{"compound": "SiOCH model surface of methylated a-SiO₂ (2.8 Si-CH₃/nm², 1.4 OH/nm²)", "system": "reaction O-H* + Ru(EtCp)2 → O-Ru(EtCp)* + EtCpH (Ru(EtCp)2 = bis(ethylcyclopentadienyl)ruthenium), simulation cell cross-section 1.45 nm²", "method": "r2SCAN+rVV10", "remark": "one patch of a glass that a learned potential made; the slab may have a lower form", "ZPE contribution to the energy of the transition state measured from the separated reactants [eV]": -0.12}
{"compound": "Si(001)-(2×1):Cl", "system": "reaction GeCl2(g) + Cl* → GeCl3* (insertion in a surface bond) at a surface Ge atom next to Si, slab area 2.36 nm² per cell", "method": "transition-state theory on r2SCAN+rVV10", "remark": "not checked against measurements", "log10(k/s⁻¹) from the adsorbed state at 800 °C": 8.7, "log10(k/s⁻¹) from the adsorbed state at 1000 °C": 9.2}